Simulation summary

[r2SCAN] delta-MoN (P63mc), neutral H at an interstitial site, 32-atom cell, N-rich (remark: doubtful: it includes the strain energy of another functional's geometry): ΔEf = 2.26 eV
[PBE] Fe3CoPt5Ni3 (P2/m), neutral Pt antisite on the Ni site (next to 1 Co, 4 Fe and 7 Pt), 24-atom cell, from the pure elements: ΔEf = 0.15 eV
[PBE] monoclinic LaTaO4, neutral O monovacancy (site 1 of 4), 24-atom cell, from the pure elements: ΔEf = 6.06 eV
[PBE+D3(BJ)] TiS3 (P21/m), neutral S vacancy (site 3 of 3), under -1% of biaxial strain in the (001) plane, 32-atom cell, Ti-rich: ΔEf = -0.91 eV
[PBEsol] altaite (PbTe), neutral Pb antisite on the Te site, 32-atom cell, Te-rich: ΔEf = 2.86 eV
[MACE-MPA-0 (machine-learned potential)] Pb3Si2C (I-4m2), neutral Si vacancy, 30-atom cell, from the pure elements: ΔEf = -0.65 eV
[PBE+D3(BJ)] ordered W0.5Mo0.5STe (P-6m2), neutral Te antisite on the Mo site, 24-atom cell, from the pure elements: ΔEf = 3.79 eV
[SevenNet-l3i5 (machine-learned potential)] PdSe (P-3m1), neutral Pd monovacancy, 36-atom cell, Pd-rich: ΔEf = -0.18 eV
[r2SCAN] ordered Cd0.8Zn0.2Te (Cm), neutral Te monovacancy (site 2 of 5), 30-atom cell, from the pure elements: ΔEf = 2.84 eV
[PBEsol] Hf2TiNbN4 (Pmmm), neutral O at an interstitial site, 32-atom cell, from the pure elements: ΔEf = 0.20 eV
[r2SCAN] HfZr2N3 (I4/mmm), neutral N monovacancy (next to 1 Hf and 5 Zr), 30-atom cell, from the pure elements (remark: doubtful: it includes the strain energy of another functional's geometry): ΔEf = 3.66 eV
[PET-OMat-S (machine-learned potential)] YScInN3 (I4mm), neutral N monovacancy (next to 1 In, 4 Sc and 1 Y), 30-atom cell, from the pure elements: ΔEf = 2.25 eV